Relaxed structures from a DFT study of interstitial H in amorphous In-Sn-Zn oxide (In:Sn:Zn = 3:1:2)

They can include metastable forms and reference structures, such as a clean host or a free molecule. Learned potentials proposed many of the starting structures, and made any amorphous part.

A periodic cell (HIn30O85Sn10Zn20, charge +1), relaxed in HSE06:
146
Lattice="12.2868 0 0 0 12.2868 0 0 0 12.2868" pbc="T T T"
Zn 6.872 1.684 0.141
O 3.591 3.799 0.098
O 8.59 0.891 0.247
In 6.877 8.014 0.197
O 10.492 8.286 0.29
O 3.703 9.465 0.389
O 4.218 12.259 0.429
In 2.181 11.32 0.497
O 1.75 1.306 0.601
Zn 3.661 1.853 0.884
O 6.808 3.446 0.876
O 10.418 5.12 0.854
O 7.876 6.367 0.956
O 7.041 9.932 0.952
Zn 11.022 10.177 1.198
Zn 5.181 10.688 1.174
Zn 9.729 6.889 1.44
Sn 3.555 7.674 1.461
O 1.426 7.838 1.483
Zn 4.319 4.529 1.7
O 5.555 7.603 1.738
O 9.421 11.127 1.701
O 11.101 2.153 1.763
Zn 0.752 2.212 2.002
In 9.316 1.058 2.319
O 4.626 2.574 2.428
Sn 10.694 4.019 2.484
O 1.686 11.086 2.496
O 0.496 4.274 2.615
O 3.24 5.958 2.572
O 7.116 1.099 2.661
Zn 1.248 6.055 2.682
O 8.763 3.306 2.822
O 11.668 9.387 2.794
In 7.926 10.005 2.83
Sn 6.722 3.115 2.867
O 5.787 4.939 3.043
O 8.644 8.052 2.958
In 6.99 6.642 3.09
O 5.766 10.586 3.103
O 3.282 8.632 3.196
Sn 1.344 9.177 3.214
O 10.243 5.966 3.396
O 1.625 1.823 3.746
In 10.771 7.9 3.898
O 0.656 7.362 4.095
Zn 4.838 9.195 4.119
In 6.18 0.059 4.184
O 10.017 0.729 4.247
In 3.801 2.343 4.324
O 10.953 3.582 4.441
In 1.714 12.137 4.422
O 3.977 0.313 4.601
In 4.161 5.828 4.607
O 8.072 11.019 4.596
O 2.963 4.133 4.66
O 5.648 7.364 4.654
O 6.112 2.723 4.832
In 0.861 3.614 4.775
O 1.792 10.082 4.953
O 7.622 5.375 5.107
In 10.142 11.248 5.234
In 9.711 5.006 5.282
O 10.996 9.29 5.389
Zn 10.415 2.045 5.571
O 12.185 11.777 5.745
O 8.173 8.478 5.859
O 4.92 9.837 5.94
Zn 0.997 6.873 6.011
O 0.453 5.082 6.158
O 6.162 12.133 6.204
O 3.048 6.796 6.294
O 0.015 2.427 6.383
Sn 6.852 3.877 6.386
In 6.91 7.006 6.404
O 8.914 3.401 6.55
O 5.17 5.152 6.534
In 7.193 10.234 6.481
In 3.948 11.616 6.608
O 2.189 0.54 6.658
O 10.082 6.389 6.69
In 0.654 9.946 6.69
In 9.997 8.483 7.019
O 9.441 10.595 7.114
In 4.065 8.538 7.303
Sn 0.255 0.678 7.39
O 2.68 3.536 7.448
O 0.179 8.059 7.373
O 10.484 0.957 7.487
O 2.651 10.045 7.56
Sn 3.432 5.333 7.806
Zn 6.288 0.768 7.881
O 6.406 2.678 7.886
In 0.569 3.947 7.915
O 7.355 5.59 7.945
O 6.301 8.641 7.905
Zn 3.099 1.854 8.246
Zn 9.838 2.691 8.243
O 4.43 0.379 8.394
O 0.233 11.214 8.529
O 7.209 11.233 8.453
In 9.398 5.739 8.558
In 9.223 11.951 8.645
O 4.188 7.068 8.736
O 10.917 4.24 8.823
O 9.158 7.871 8.764
O 0.84 1.888 8.905
O 1.671 5.629 8.876
Zn 0.747 7.428 9.147
O 8.705 1.592 9.405
Zn 2.071 10.518 9.356
In 5.949 5.996 9.543
Sn 6.477 9.724 9.649
Zn 7.193 2.807 9.677
O 4.218 4.741 9.665
O 4.467 10.046 9.659
O 11.558 8.788 10.089
O 1.836 8.717 10.236
O 3.256 1.94 10.272
Zn 11.732 10.84 10.4
In 4.531 0.009 10.532
O 7.003 4.545 10.534
O 9.833 11.354 10.527
Sn 9.813 8.109 10.629
O 9.633 6.107 10.666
O 5.921 7.818 10.664
In 3.8 8.346 10.695
O 2.205 11.883 10.724
O 5.894 1.752 10.81
Zn 4.664 3.249 10.828
Sn 1.375 1.648 10.861
In 2.327 5.126 11.042
O 8.131 9.128 10.966
O 6.404 11.224 11.022
Zn 9.811 1.511 11.109
O 0.859 3.599 11.135
In 11.312 4.691 11.148
O 0.439 6.301 11.161
O 11.757 0.915 11.29
O 9.7 3.394 11.262
In 0.449 8.261 11.922
O 3.429 6.71 11.951
In 8.306 11.14 12.009
In 8.306 4.594 12.179
O 0.237 10.397 12.238
H 11.766 0.881 12.256

A periodic cell (HIn30O85Sn10Zn20, charge +1), relaxed in r2SCAN:
146
Lattice="12.2868 0 0 0 12.2868 0 0 0 12.2868" pbc="T T T"
O 8.596 0.858 0.135
O 3.554 3.747 0.071
In 8.237 4.399 0.07
In 6.849 7.919 0.205
O 10.504 8.495 0.213
O 3.758 9.427 0.367
O 4.248 12.26 0.4
In 2.188 11.325 0.48
O 1.745 1.296 0.569
O 6.55 3.298 0.72
Zn 3.666 1.816 0.856
O 10.692 5.403 0.965
O 7.891 6.252 0.98
O 7.016 9.88 0.968
Zn 9.697 7.045 1.181
Zn 11.062 10.258 1.179
Zn 5.192 10.676 1.152
Sn 3.591 7.643 1.451
O 1.448 7.833 1.458
Zn 4.287 4.515 1.648
O 9.397 11.114 1.686
O 5.593 7.541 1.796
Zn 0.938 2.413 1.883
O 11.178 2.072 2.026
In 9.183 0.962 2.212
O 8.7 3.398 2.347
O 4.538 2.559 2.442
Sn 10.639 4.185 2.517
O 3.226 5.913 2.541
O 1.754 11.065 2.484
O 7.07 1.063 2.584
O 0.488 4.262 2.596
Zn 1.234 6.057 2.619
Sn 6.62 3.059 2.758
O 8.715 8.022 2.837
O 11.683 9.438 2.781
In 7.891 9.954 2.842
H 11.245 1.738 2.952
O 5.783 4.9 2.984
In 7.1 6.537 3.145
O 5.744 10.581 3.104
O 3.306 8.558 3.219
Sn 1.368 9.156 3.196
O 10.239 5.92 3.63
O 1.589 1.836 3.703
In 10.752 7.905 3.816
O 10.06 0.748 4.114
O 0.649 7.332 4.052
Zn 4.873 9.145 4.108
In 6.141 0.074 4.183
In 3.737 2.361 4.367
O 10.869 3.457 4.371
In 1.7 12.134 4.376
O 8.078 11.076 4.547
O 3.965 0.322 4.581
O 2.866 4.162 4.645
In 4.145 5.835 4.574
O 5.7 7.325 4.656
O 6.158 2.648 4.767
In 0.795 3.585 4.774
O 1.808 10.072 4.938
O 7.731 5.342 5.088
In 10.149 11.233 5.156
O 11.012 9.265 5.363
In 10.001 4.992 5.532
Zn 10.283 1.989 5.593
O 8.226 8.515 5.729
O 12.157 11.79 5.666
O 4.913 9.817 5.911
Zn 0.972 6.821 5.967
O 0.12 5.094 6.104
O 6.154 12.117 6.208
Sn 6.892 3.86 6.321
O 2.992 6.748 6.253
O 12.217 2.441 6.365
O 5.119 5.014 6.429
In 7.031 7.013 6.376
O 8.971 3.334 6.548
In 7.22 10.246 6.464
O 2.157 0.546 6.585
In 0.629 9.914 6.645
In 3.911 11.584 6.576
O 9.889 6.397 6.941
In 10.013 8.487 7.029
O 9.434 10.616 7.066
Sn 0.224 0.67 7.342
O 0.153 8.003 7.325
In 4.096 8.524 7.317
O 2.602 3.512 7.362
O 10.438 0.943 7.464
O 2.631 10.01 7.537
Sn 3.442 5.274 7.745
O 6.495 2.642 7.847
O 6.34 8.629 7.839
Zn 6.259 0.746 7.893
In 0.486 3.956 7.932
O 7.272 5.566 7.896
Zn 3.002 1.835 8.221
O 4.379 0.382 8.346
Zn 9.844 2.675 8.285
O 0.217 11.198 8.447
O 7.225 11.247 8.47
O 4.219 6.976 8.678
In 9.262 11.914 8.686
O 0.854 1.919 8.819
O 1.659 5.589 8.831
In 9.215 5.779 8.815
O 8.999 8.059 8.769
O 10.834 4.241 8.927
Zn 0.739 7.403 9.114
Zn 2.002 10.442 9.319
O 8.822 1.571 9.547
Zn 7.254 2.777 9.633
O 4.248 4.635 9.637
In 5.953 5.885 9.556
Sn 6.527 9.669 9.624
O 4.515 9.959 9.56
O 11.699 8.806 9.987
O 1.9 8.657 10.188
O 3.145 1.875 10.251
O 7.419 4.589 10.379
O 9.792 10.854 10.443
Zn 11.808 11.046 10.447
Sn 9.857 8.439 10.522
In 4.469 12.21 10.461
O 5.875 1.718 10.63
O 5.91 7.697 10.647
O 9.796 6.36 10.729
In 3.839 8.289 10.678
O 2.239 11.781 10.681
Sn 1.226 1.597 10.835
Zn 4.558 3.107 10.786
O 11.725 0.695 10.975
In 2.325 5.082 11.032
O 8.009 9.044 11.034
O 6.367 11.203 11.022
Zn 10.041 1.579 11.181
O 0.798 3.578 11.163
In 11.32 4.832 11.198
O 0.541 6.322 11.156
O 9.888 3.396 11.692
In 0.476 8.293 11.875
O 3.501 6.635 11.952
In 8.284 11.066 11.998
O 0.29 10.402 12.244
Zn 6.826 1.537 12.252

A periodic cell (HIn30O85Sn10Zn20, charge +1), relaxed in HSE06:
146
Lattice="12.2868 0 0 0 12.2868 0 0 0 12.2868" pbc="T T T"
O 3.575 3.772 0.072
O 8.616 0.846 0.164
In 6.826 7.961 0.178
O 10.47 8.429 0.222
O 3.743 9.423 0.366
O 4.217 12.239 0.399
In 2.165 11.332 0.478
O 1.748 1.307 0.565
Zn 3.672 1.822 0.828
O 6.729 3.368 0.782
O 10.451 5.247 0.937
O 7.848 6.314 0.947
O 7.03 9.895 0.94
Zn 5.182 10.667 1.143
Zn 11.042 10.219 1.169
Zn 9.674 7.012 1.262
Sn 3.569 7.655 1.45
O 1.444 7.845 1.459
Zn 4.312 4.525 1.659
O 9.393 11.112 1.684
O 5.569 7.575 1.769
Zn 0.923 2.394 1.899
O 11.186 2.064 2.058
In 9.151 0.961 2.258
O 4.587 2.57 2.402
O 1.71 11.078 2.476
O 7.044 1.054 2.619
O 8.748 3.244 2.607
Sn 10.633 4.136 2.552
O 0.462 4.277 2.58
O 3.24 5.93 2.557
Zn 1.247 6.061 2.624
Sn 6.672 3.071 2.79
O 11.673 9.396 2.762
In 7.904 9.961 2.816
O 8.681 8.021 2.878
H 11.224 1.695 2.969
O 5.807 4.906 2.994
In 7.03 6.592 3.098
O 5.761 10.551 3.089
O 3.284 8.595 3.193
Sn 1.351 9.167 3.18
O 10.226 5.93 3.57
O 1.606 1.84 3.709
In 10.767 7.894 3.835
O 0.648 7.345 4.046
O 10.084 0.742 4.129
Zn 4.845 9.15 4.106
In 6.13 0.026 4.169
In 3.778 2.342 4.308
O 10.913 3.521 4.432
In 1.7 12.14 4.38
O 8.084 11.046 4.54
O 3.974 0.314 4.566
O 2.921 4.126 4.641
In 4.151 5.809 4.598
O 5.668 7.319 4.644
O 6.128 2.692 4.779
In 0.834 3.587 4.789
O 1.783 10.082 4.917
O 7.683 5.344 5.112
In 10.142 11.243 5.171
O 10.973 9.275 5.343
In 9.827 4.996 5.448
Zn 10.329 2.007 5.594
O 12.154 11.783 5.682
O 8.177 8.482 5.784
O 4.903 9.819 5.911
Zn 0.994 6.841 5.955
O 0.315 5.077 6.134
O 6.153 12.102 6.188
Sn 6.864 3.854 6.336
O 3.027 6.759 6.267
O 12.25 2.424 6.369
In 6.944 7.001 6.382
O 8.937 3.335 6.542
O 5.152 5.076 6.485
In 7.214 10.238 6.466
O 2.159 0.517 6.563
In 0.646 9.945 6.642
In 3.917 11.593 6.577
O 10.038 6.39 6.85
In 9.988 8.488 6.991
O 9.419 10.613 7.06
Sn 0.24 0.666 7.348
O 0.185 8.049 7.286
In 4.08 8.529 7.301
O 2.639 3.544 7.417
O 10.461 0.932 7.472
O 2.646 10.02 7.532
O 6.474 2.639 7.845
Sn 3.431 5.314 7.788
Zn 6.256 0.737 7.873
In 0.525 3.955 7.925
O 7.331 5.597 7.913
O 6.316 8.651 7.86
Zn 3.02 1.846 8.244
Zn 9.852 2.664 8.277
O 4.381 0.379 8.351
O 0.232 11.197 8.454
O 7.224 11.242 8.455
In 9.315 5.791 8.703
O 4.217 7.016 8.682
O 9.079 7.994 8.746
In 9.259 11.906 8.675
O 0.905 1.9 8.81
O 10.868 4.236 8.877
O 1.652 5.624 8.885
Zn 0.752 7.445 9.06
Zn 2.025 10.451 9.325
O 8.803 1.55 9.511
In 5.966 5.923 9.537
Zn 7.242 2.766 9.631
O 4.25 4.688 9.637
Sn 6.494 9.701 9.623
O 4.492 9.995 9.612
O 11.675 8.691 10.013
O 1.888 8.653 10.191
O 3.172 1.869 10.281
O 7.272 4.559 10.407
O 9.8 10.887 10.438
Sn 9.839 8.342 10.542
Zn 11.802 11.071 10.463
In 4.476 12.237 10.485
O 5.894 7.727 10.638
O 5.871 1.736 10.688
O 9.739 6.268 10.697
In 3.826 8.299 10.685
O 2.217 11.798 10.692
Sn 1.247 1.588 10.83
Zn 4.569 3.155 10.764
O 11.745 0.715 10.972
O 8.016 9.049 10.978
O 6.385 11.218 11.005
O 0.81 3.557 11.132
In 2.309 5.09 11.072
Zn 10.027 1.542 11.168
In 11.32 4.775 11.179
O 0.517 6.246 11.334
O 9.831 3.384 11.527
In 0.472 8.262 11.869
O 3.478 6.658 11.959
In 8.291 11.078 11.975
In 8.298 4.531 12.237
O 0.276 10.369 12.229
Zn 6.898 1.634 12.263

A periodic cell (HIn30O85Sn10Zn20, charge +1), relaxed in r2SCAN:
146
Lattice="12.2868 0 0 0 12.2868 0 0 0 12.2868" pbc="T T T"
O 3.579 3.785 0.142
O 8.747 0.771 0.222
In 6.885 7.953 0.189
O 10.469 8.2 0.246
O 3.726 9.466 0.38
In 2.209 11.283 0.506
O 4.254 12.216 0.453
O 1.792 1.27 0.611
O 10.32 4.899 0.706
Zn 3.719 1.802 0.862
O 7.125 3.323 0.852
O 7.894 6.315 0.932
O 7.098 9.878 0.976
Zn 11.049 10.073 1.138
Zn 5.256 10.674 1.145
Zn 9.753 6.797 1.399
Sn 3.55 7.681 1.46
O 1.416 7.852 1.473
O 10.947 2.052 1.68
Zn 4.228 4.525 1.743
O 5.556 7.618 1.743
O 9.466 11.01 1.758
Zn 0.809 2.249 1.915
In 9.286 0.77 2.328
O 4.7 2.529 2.391
Sn 10.659 3.973 2.451
O 0.458 4.201 2.474
O 1.689 11.083 2.504
Zn 1.172 6.032 2.591
O 3.168 5.972 2.57
O 7.281 1.167 2.764
Sn 6.753 3.167 2.829
O 11.646 9.387 2.792
In 7.918 9.914 2.902
O 5.723 4.936 2.951
O 8.652 7.976 3.008
O 8.685 3.781 3.144
In 6.949 6.612 3.083
O 5.831 10.623 3.129
O 10.389 5.961 3.189
O 3.289 8.644 3.207
Sn 1.328 9.163 3.204
O 1.57 1.812 3.706
In 10.765 7.865 3.9
O 0.645 7.317 4.054
Zn 4.82 9.266 4.132
In 6.208 0.131 4.213
H 11.059 1.211 4.156
O 10.161 0.882 4.319
In 3.846 2.388 4.317
O 10.971 3.505 4.42
In 1.789 12.129 4.423
O 8.215 11.174 4.521
O 4.053 0.348 4.592
O 2.928 4.156 4.572
In 4.057 5.931 4.603
O 5.585 7.443 4.624
O 6.074 2.759 4.801
In 0.839 3.592 4.753
O 1.78 10.06 4.95
In 9.491 4.948 4.986
O 7.452 5.489 5.05
In 10.197 11.218 5.253
O 11.032 9.284 5.363
O 8.163 8.585 5.803
O 12.147 11.81 5.759
Zn 0.944 6.867 5.961
O 4.971 9.928 5.955
Zn 10.314 2.335 6.128
O 0.526 5.056 6.17
O 2.973 6.879 6.292
O 6.291 12.226 6.251
O -0.001 2.405 6.394
Sn 6.734 3.956 6.377
O 10.023 6.382 6.387
In 6.879 7.093 6.369
O 2.192 0.488 6.527
O 8.814 3.549 6.529
O 5.083 5.267 6.498
In 7.219 10.3 6.488
In 0.669 9.95 6.694
In 4.013 11.701 6.665
In 10.024 8.463 6.979
O 9.504 10.623 7.128
O 0.119 8.045 7.306
In 4.072 8.579 7.3
Sn 0.326 0.67 7.429
O 2.742 3.546 7.403
O 2.663 10.084 7.555
O 10.579 1.071 7.824
O 6.065 2.815 7.835
Sn 3.38 5.383 7.801
Zn 6.481 0.858 7.946
In 0.62 3.897 7.915
O 7.317 5.578 7.884
O 6.258 8.532 7.891
In 9.427 5.609 8.287
O 4.534 0.456 8.419
Zn 3.319 2.021 8.377
O 7.246 11.076 8.48
O 0.265 11.186 8.533
O 4.122 7.08 8.746
O 9.158 7.729 8.661
In 9.244 11.9 8.735
O 1.087 1.894 8.835
O 10.963 4.218 8.798
O 1.608 5.628 8.904
O 8.216 1.45 8.998
Zn 9.922 2.502 9.092
Zn 0.732 7.423 9.053
Zn 2.065 10.479 9.36
Zn 7.017 2.869 9.545
In 5.917 6.003 9.477
O 4.478 10.021 9.622
O 4.17 4.731 9.684
Sn 6.477 9.638 9.653
O 11.603 8.513 10.016
O 1.836 8.67 10.184
O 3.31 1.925 10.383
O 6.905 4.514 10.527
Sn 9.807 8.003 10.546
O 9.85 10.989 10.487
Zn 11.808 11.108 10.491
In 4.566 12.261 10.544
O 9.583 5.966 10.564
O 5.885 7.772 10.663
In 3.786 8.32 10.69
O 2.284 11.82 10.72
O 5.894 1.754 10.825
Sn 1.381 1.561 10.853
Zn 4.699 3.284 10.9
O 8.107 8.98 10.938
O 11.846 0.748 11.014
O 9.754 3.145 10.99
In 11.344 4.675 11.036
O 0.838 3.513 11.124
In 2.326 5.077 11.094
O 6.425 11.16 11.055
O 0.491 6.17 11.399
In 0.454 8.206 11.864
Zn 10.466 1.62 11.961
In 8.371 4.601 12.008
O 3.447 6.688 11.969
In 8.359 11.023 11.973
Zn 7.127 1.671 12.2
O 0.261 10.329 12.209

A periodic cell (HIn30O85Sn10Zn20, charge +1), relaxed in HSE06:
146
Lattice="12.2868 0 0 0 12.2868 0 0 0 12.2868" pbc="T T T"
O 3.575 3.797 0.144
O 8.733 0.758 0.231
In 6.887 7.96 0.181
O 10.461 8.191 0.24
O 3.724 9.459 0.379
O 4.249 12.214 0.441
In 2.204 11.29 0.498
O 1.786 1.283 0.608
O 10.313 4.88 0.718
Zn 3.712 1.803 0.865
O 7.17 3.315 0.871
O 7.889 6.325 0.9
O 7.102 9.881 0.956
Zn 11.045 10.048 1.127
Zn 5.244 10.661 1.139
Zn 9.74 6.782 1.394
Sn 3.552 7.687 1.463
O 1.428 7.861 1.468
O 10.923 2.058 1.702
Zn 4.238 4.533 1.746
O 5.556 7.623 1.73
O 9.463 11.005 1.743
Zn 0.786 2.232 1.929
In 9.28 0.751 2.325
O 4.715 2.534 2.386
Sn 10.653 3.978 2.469
O 0.445 4.2 2.495
O 1.696 11.086 2.493
Zn 1.183 6.034 2.591
O 3.184 5.986 2.586
O 7.299 1.182 2.811
Sn 6.773 3.177 2.839
O 11.661 9.378 2.78
O 5.754 4.937 2.929
In 7.924 9.911 2.877
O 8.624 7.974 3.01
In 6.929 6.628 3.084
O 5.839 10.612 3.123
O 8.688 3.809 3.159
O 10.388 5.973 3.193
O 3.288 8.669 3.19
Sn 1.334 9.171 3.189
O 1.553 1.801 3.715
In 10.785 7.867 3.879
O 0.655 7.33 4.046
H 11.056 1.181 4.143
Zn 4.82 9.259 4.138
In 6.215 0.101 4.207
O 10.162 0.854 4.301
In 3.882 2.393 4.307
O 10.966 3.518 4.432
In 1.794 12.132 4.418
O 8.217 11.144 4.507
O 4.066 0.364 4.598
O 2.938 4.136 4.57
In 4.047 5.916 4.631
O 5.565 7.424 4.627
O 6.072 2.8 4.799
In 0.84 3.58 4.758
O 1.751 10.076 4.931
In 9.477 4.96 4.986
O 7.444 5.501 5.066
O 10.986 9.273 5.343
In 10.184 11.211 5.26
O 8.129 8.573 5.831
O 12.127 11.8 5.777
Zn 0.947 6.865 5.955
O 4.959 9.925 5.964
Zn 10.318 2.349 6.125
O 0.559 5.045 6.167
O 6.3 12.21 6.237
O 2.983 6.872 6.309
O 0.005 2.406 6.404
Sn 6.739 3.971 6.376
O 10.027 6.373 6.389
In 6.851 7.085 6.379
O 2.179 0.457 6.516
O 8.805 3.559 6.515
O 5.083 5.269 6.516
In 7.21 10.292 6.493
In 0.676 9.969 6.692
In 4.007 11.697 6.665
In 9.996 8.456 6.956
O 9.492 10.622 7.123
O 0.131 8.072 7.281
In 4.07 8.579 7.317
Sn 0.32 0.669 7.427
O 2.743 3.565 7.434
O 2.667 10.078 7.551
O 10.583 1.068 7.826
O 6.083 2.821 7.818
Sn 3.38 5.392 7.823
Zn 6.476 0.866 7.922
In 0.626 3.903 7.915
O 7.321 5.591 7.896
O 6.243 8.53 7.898
In 9.436 5.614 8.283
O 4.529 0.451 8.409
Zn 3.294 2.01 8.383
O 7.245 11.056 8.474
O 0.277 11.195 8.533
O 9.202 7.718 8.66
In 9.231 11.9 8.72
O 1.094 1.881 8.83
O 10.967 4.226 8.793
O 4.13 7.081 8.75
O 1.608 5.64 8.911
O 8.218 1.445 8.987
Zn 0.738 7.445 9.027
Zn 9.936 2.496 9.098
Zn 2.066 10.476 9.364
Zn 7.013 2.866 9.537
In 5.923 6.001 9.488
O 4.479 10.012 9.635
O 4.175 4.748 9.693
Sn 6.471 9.636 9.651
O 11.607 8.469 10.035
O 1.846 8.664 10.188
O 3.307 1.916 10.388
O 6.917 4.516 10.526
O 9.843 11.026 10.479
Zn 11.803 11.143 10.505
In 4.567 12.268 10.543
O 9.596 5.96 10.566
Sn 9.81 7.984 10.55
O 5.89 7.774 10.663
In 3.791 8.318 10.699
O 2.281 11.826 10.726
O 5.889 1.762 10.825
Sn 1.383 1.569 10.854
Zn 4.683 3.287 10.898
O 8.116 8.976 10.916
O 11.854 0.772 11.033
O 9.766 3.151 10.99
In 11.348 4.677 11.043
O 6.426 11.159 11.037
O 0.845 3.519 11.093
In 2.321 5.085 11.106
O 0.496 6.149 11.457
In 0.465 8.195 11.857
Zn 10.454 1.628 11.978
In 8.375 4.603 12.006
O 3.443 6.697 11.978
In 8.351 11.024 11.95
Zn 7.123 1.68 12.201
O 0.265 10.318 12.199

A periodic cell (HIn30O85Sn10Zn20, charge -1), relaxed in r2SCAN:
146
Lattice="12.2868 0 0 0 12.2868 0 0 0 12.2868" pbc="T T T"
Zn 7.181 1.572 0.103
O 3.598 3.836 0.139
O 10.495 7.886 0.095
In 6.993 8.037 0.171
O 3.758 9.499 0.345
H 9.889 10.304 0.381
O 8.813 0.679 0.497
In 2.231 11.29 0.501
O 4.278 12.231 0.463
O 1.834 1.28 0.621
O 10.318 4.827 0.664
Zn 3.743 1.836 0.838
O 7.111 3.326 0.863
O 7.872 6.303 0.887
O 7.27 9.967 0.969
Zn 5.326 10.684 1.104
Zn 9.733 6.743 1.37
Sn 3.594 7.71 1.423
O 1.484 7.798 1.424
Zn 11.123 10.504 1.403
O 11.042 2.064 1.727
Zn 4.245 4.551 1.747
O 5.603 7.709 1.69
Zn 0.812 2.2 1.942
O 4.669 2.588 2.393
Sn 10.745 3.985 2.425
O 0.525 4.236 2.44
O 11.686 9.087 2.528
O 1.55 11.084 2.484
Zn 1.236 6.043 2.569
O 3.236 6.015 2.576
In 9.298 1.079 2.716
O 7.146 1.154 2.729
Sn 6.726 3.166 2.845
O 9.871 11.281 2.8
O 5.778 4.971 2.913
In 8.018 10.019 2.904
In 6.947 6.684 3.048
O 8.645 8.022 2.961
O 5.793 10.595 3.039
O 8.767 3.491 3.115
O 10.291 5.928 3.13
O 3.287 8.695 3.153
Sn 1.308 9.122 3.176
O 1.617 1.833 3.711
In 10.744 7.82 3.876
O 0.659 7.277 4.053
Zn 4.823 9.283 4.104
In 6.161 0.064 4.203
In 3.824 2.362 4.313
O 11.041 3.598 4.4
In 1.721 12.123 4.414
O 4.006 0.317 4.527
O 2.959 4.167 4.565
In 4.058 5.949 4.613
O 5.583 7.449 4.585
O 7.924 11.086 4.649
O 9.684 1.037 4.757
O 6.059 2.814 4.827
In 0.87 3.61 4.762
In 9.492 4.912 4.948
O 1.735 10.032 4.919
O 7.468 5.459 5.012
In 10.136 11.32 5.034
O 11.03 9.325 5.237
O 12.132 11.841 5.729
O 8.145 8.518 5.802
O 4.937 9.915 5.941
Zn 10.344 2.266 6.03
Zn 0.934 6.903 5.983
O 0.626 5.075 6.193
O 10.119 6.406 6.24
O 2.988 6.918 6.295
O 6.126 12.255 6.27
O 0.045 2.449 6.403
Sn 6.746 3.973 6.411
In 6.838 7.063 6.352
O 2.194 0.505 6.482
O 5.105 5.319 6.493
In 7.165 10.264 6.462
O 8.869 3.678 6.639
In 0.607 9.99 6.664
In 3.993 11.727 6.67
In 10.023 8.496 6.881
O 9.514 10.627 6.97
O 0.105 8.08 7.319
In 4.05 8.629 7.347
Sn 0.347 0.696 7.409
O 2.794 3.562 7.405
O 2.621 10.122 7.541
Sn 3.382 5.419 7.795
Zn 6.453 0.894 7.905
O 10.646 1.139 7.859
O 6.024 2.861 7.869
In 0.662 3.896 7.923
O 7.306 5.592 7.895
O 6.258 8.505 7.871
In 9.468 5.519 8.12
Zn 3.393 2.097 8.45
O 7.244 11.055 8.429
O 4.525 0.482 8.461
O 0.261 11.222 8.515
In 9.243 11.949 8.505
O 9.274 7.62 8.56
O 1.163 1.887 8.839
O 11.016 4.21 8.805
O 4.122 7.1 8.763
O 8.189 1.47 8.87
O 1.624 5.663 8.878
Zn 9.956 2.474 9.12
Zn 0.695 7.472 9.121
Zn 2.002 10.508 9.358
In 5.918 6.014 9.497
O 4.494 9.983 9.534
Zn 7.025 2.808 9.588
Sn 6.492 9.62 9.615
O 4.166 4.738 9.677
O 11.557 8.667 10.02
O 1.812 8.718 10.226
O 9.831 11.246 10.292
O 3.37 1.982 10.452
O 9.506 5.84 10.469
Sn 9.825 7.871 10.468
Zn 11.741 11.107 10.525
In 4.595 0.01 10.564
O 6.798 4.461 10.568
O 5.904 7.791 10.683
In 3.776 8.349 10.679
O 2.345 11.849 10.705
O 8.166 8.967 10.813
Sn 1.417 1.576 10.863
O 5.977 1.726 10.949
O 9.742 3.051 10.999
Zn 4.814 3.347 10.971
In 11.336 4.663 11.004
O 6.42 11.108 11.05
O 11.892 0.765 11.079
O 0.861 3.541 11.111
In 2.334 5.114 11.059
O 0.465 6.239 11.244
In 8.446 11.056 11.818
O 3.493 6.694 11.944
In 0.329 8.262 11.941
In 8.356 4.56 11.978
Zn 10.455 1.54 12.057
O 0.287 10.4 12.258
